## gas-phase reaction Pd(CO)4 → Pd(CO)3 + CO
PBE0-D3(BJ) results
remark: not checked against measurements
bond-breaking enthalpy at 298 K: 46.4 kJ mol⁻¹
ΔS of reaction at T = 298 K and p = 1 bar: 149 J/(mol K)

## gas-phase reaction ZnMe(CF3) → Zn(CF3) + Me
CCSD(T)//PBE0-D3(BJ) results
remark: the same calculation in ωB97M-V missed its lab check
bond-breaking enthalpy at 298 K: 323.5 kJ mol⁻¹

## gas-phase reaction VBr → V + Br
ωB97M-V//PBE0-D3(BJ) results
remark: a ground state's spin is unsure
bond-breaking enthalpy at 298 K: 350.8 kJ mol⁻¹
reaction Gibbs energy, ΔrG, at T = 298 K and p = 1 bar: 324 kJ mol⁻¹
reaction Gibbs energy, ΔrG, at T = 500 K and p = 1 bar: 305 kJ mol⁻¹
reaction Gibbs energy, ΔrG, at T = 700 K and p = 1 bar: 285 kJ mol⁻¹

## gas-phase reaction Os(PF3)4 → Os(PF3)3 + PF3
ωB97M-V//PBE0-D3(BJ) results
remark: this method missed its lab check; a ground state's spin is unsure
bond-breaking enthalpy at 298 K: 218.2 kJ mol⁻¹
reaction Gibbs energy, ΔrG, at T = 298 K and p = 1 bar: 162 kJ mol⁻¹
reaction Gibbs energy, ΔrG, at T = 500 K and p = 1 bar: 122 kJ mol⁻¹
reaction Gibbs energy, ΔrG, at T = 700 K and p = 1 bar: 82 kJ mol⁻¹

## gas-phase reaction Ir(hfac)(CO)2 → Ir(CO)2 + hfac, hfac: hexafluoroacetylacetonato
CCSD(T)//PBE0-D3(BJ) results
remark: not checked against measurements; spin-orbit coupling is treated only roughly
bond-breaking enthalpy at 298 K: 456.1 kJ mol⁻¹

## gas-phase reaction Mg(dmap)2 → Mg(dmap) + dmap, dmap: 1-dimethylamino-2-propoxo
ωB97M-V//PBE0-D3(BJ) results
remark: not checked against measurements
bond-breaking enthalpy at 298 K: 499.8 kJ mol⁻¹
reaction Gibbs energy, ΔrG, at T = 298 K and p = 1 bar: 434 kJ mol⁻¹
reaction Gibbs energy, ΔrG, at T = 500 K and p = 1 bar: 387 kJ mol⁻¹
reaction Gibbs energy, ΔrG, at T = 700 K and p = 1 bar: 340 kJ mol⁻¹

## gas-phase reaction GeMe3(SiH3) → GeMe3 + SiH3
r2SCAN-D4//PBE0-D3(BJ) results
bond-breaking enthalpy at 298 K: 288.3 kJ mol⁻¹

## gas-phase reaction MoO(OEt)4 → MoO(OEt)3 + OEt
ωB97M(2)//PBE0-D3(BJ) results
remark: not checked against measurements
bond-breaking enthalpy at 298 K: 287.7 kJ mol⁻¹